Crystal; Space group; Method; E_form [eV/atom]
MnFeO3(OH); C2/m; r²SCAN+rVV10; -1.69
TlWF7; R3, rhombohedral; r²SCAN+rVV10; -2.75
Zn2P2S6; C2/m; HSEsol; -0.53
CaGdAgF6; P-6; r2SCAN meta-GGA; -3.64